Task: estimate the DFT-PBEsol result for LuZn2SbO6 [R3].
Answer: atomic volume 12 Å³/atom

Task: estimate the MACE-MPA-0 (machine-learned potential) result for Ba<sub>3</sub>TaS<sub>6</sub> [No. 12].
Answer: atomic volume 30 Å³/atom

Task: estimate the DFT-PBEsol result for Co<sub>5</sub>Cu<sub>3</sub> [No. 166].
Answer: atomic volume 11 Å³/atom

Task: estimate the rVV10 result for C12H16Cl2AuN4O2 [P-1].
Answer: atomic volume 10 Å³/atom